Simulation summary

1. a-Ga-Zn-O (cation ratio Ga:Zn = 1:1), Ga atom (bonded to 5 O at 1.88 to 2.08 Å), melt-quench model no. 6, without defects: r2SCAN with semicore states (remark: such values missed their lab check; a learned potential made the glass) ⁷¹Ga quadrupolar coupling constant C_Q -13.7 MHz
2. amorphous indium gallium zinc oxide with an atomic ratio of In:Ga:Zn = 2:1:2, In atom (bonded to 5 O at 2.15 to 2.27 Å), melt-quench model no. 6, without defects: r2SCAN with semicore states (remark: such values missed their lab check, which had only other elements; a learned potential made the glass) ¹¹⁵In quadrupole coupling C_Q (eQV_zz/h) 224 MHz